Computed values

At the DFT (PBEsol) level, FeRhNi2 in R-3m (remark: doubtful) shows an average volume per atom of 11.6 Å³ per atom.
According to MACE-MPA-0 (machine-learned potential), rutile TiO2 in P42/mnm (-0.5% biaxial strain in the (001) plane) has a lowest Γ-point phonon frequency excluding acoustic modes (imaginary reported as negative) of -106.0 1/cm.